HSE06 on r2SCAN geometries gives an In atom (bonded to 4 O; to 5 O without the defect; 3.31 Å from the defect) at an O vacancy holding one H (charge -1; as H on metal; the missing O was bonded to 2 In and 1 Zn; nearest metals Zn at 1.7 Å, In at 1.7 Å, In at 2.3 Å, Zn at 3.2 Å and In at 3.3 Å) in a-InGaZnO4 (low density, 5.53 g/cc) (remark: such values missed their lab check, which had only other elements; a learned potential made the glass; metals trap two of the electrons, and in HSE06 such forms are almost never as stable as charge +1; the sign means little, as η is near 1) a ¹¹⁵In NQCC (C_Q) of -249 MHz.